Calculated properties

Crystal, Space group, System, Functional, Remark, Calculated band-gap energy [eV]
rhombohedral Ho1 Te2 Tl1, "R3̄m, rhombohedral", start: r²SCAN, GW (G0W0@r2SCAN), 4f levels left out, 1.48